Ta3N5 (space group Cmcm), N-site B (BN), Wyckoff position 4c, coordinated by 4 Ta at an average distance of 2.14 Å
functional: r2SCAN
distance between B and its nearest neighbor N in the +4 charge state: 1.47 Å
distance of the B atom from the lattice site, charge +4: 3.20 Å